Simulation summary

* CaBiO₃ [R3]: r2SCAN meta-GGA volumetric mass density 6.60 g/cm³, crystal binding energy relative to isolated atoms 4.57 eV per atom
* LiBa₂InTe₃ [P3m1]: r2SCAN+rVV10 shear modulus G 8 GPa, E 21 GPa
* PbSn₂O₆ [Pbcn]: r2SCAN meta-GGA shear modulus G 73 GPa, E 191 GPa
* spinel magnesium chromite, temperature: 600: Boltzmann equation in the hybrid HSE06 average phonon linewidth-to-frequency ratio at 600 K from the Boltzmann transport equation with HSE06 1.07 %, HSE06 BTE fraction of phonon thermal conductivity arising from intermode tunneling at 600 K 3.07 %
* Se₃S [P3₁21], temperature: 600, bands: hse06, carriers: holes, doping: 19: strained cells' levels (r2SCAN, without spin-orbit coupling) valence-band deformation potential 1.4 eV
* CsMgGaTe₃ [Cmcm]: optB86b-vdW total magnetic moment per atom 0.00 μ_B/atom
* NaCuO2 [P21/c]: r2SCAN+U κL along a at 300 K (BTE, r2SCAN+U) 6.20 W/m·K, b-axis lattice thermal conductivity κl at T = 300 K from Boltzmann transport theory at the r²SCAN+U level 5.95 W/m·K, r²SCAN+U Boltzmann transport lattice thermal conductivity κ_lat along [001] at 300 K 8.63 W/m·K, largest eigenvalue of κ_lat (r2SCAN+U, phonon BTE, T = 300 K) 9.32 W/m·K, Λ50 (r2SCAN+U phonon BTE, 300 K) 28.9 nm, κl,avg (300 K, isotopically pure, BTE, r²SCAN+U) 6.70 W/m·K
* magnesium polonide [P6₃mc]: r2SCAN+rVV10 shear modulus G 11 GPa, E 29 GPa
* KAg [Pm3̄m]: r2SCAN meta-GGA mean atomic volume 33.1 Å^3/atom
* Ti₄P₃S [P3̄m1], spin-orbit: if heavy: isotropic Eliashberg theory in r2SCAN isotropic Eliashberg Tc (r2SCAN, SOC-corrected where applicable) 0.0 K
* Cu2CdGeTe4 [I-42m]: HSE06 hybrid DFT theoretical VBM–CBM gap 0.68 eV
* BiInS₂ [R3̄m]: optB86b-vdW mean atomic volume 26.4 Å^3/atom
* TaRuP [F4̄3m]: r2SCAN meta-GGA volumetric mass density 10.56 g/cm³, signed distance to the hull of all other phases (positive above) 219 meV per atom, crystal binding energy relative to isolated atoms 6.48 eV per atom
* Be₂B₂O₅ [Cm], temperature: 300: HSE06 hybrid DFT HSE06 BTE lattice thermal conductivity κL in the best-conducting direction at 300 K 189.86 W/m·K, average lattice thermal conductivity without isotope scattering at 300 K from the Boltzmann transport equation using HSE06 113.20 W/m·K, 4ph share of the total scattering rate of heat-carrying phonons at 300 K (HSE06 phonon BTE) 2.0 %, thermal-conductivity-weighted median phonon mean free path at 300 K from HSE06 BTE calculations 128.2 nm, lattice thermal conductivity along the a axis at 300 K from the Boltzmann transport equation with HSE06 80.09 W/m·K, κL along b at 300 K (BTE, HSE06) 189.86 W/m·K
* Ag2ZnSnS4 [I-4]: r2SCAN+rVV10 E_f -0.48 eV per atom
* Ir3Ge2Te [P21/m]: r2SCAN+rVV10 mean atomic volume 18.0 Å^3/atom